Within r²SCAN+U, NiCoTeO6 [P42nm] is found to have an average Bader volume per Ni atom of 7.9 Å3, an average Bader volume per Co atom of 7.0 Å3, an average Bader volume per Te atom of 8.8 Å3 and an average Bader volume per O atom of 11.1 Å3.
CaLaCuAl7 [P4mm] was studied in r²SCAN, where its average Bader volume per Ca atom equals 14.4 Å3, its average Bader volume per La atom equals 23.6 Å3, its average Bader volume per Cu atom equals 28.0 Å3 and its average Bader volume per Al atom equals 19.2 Å3.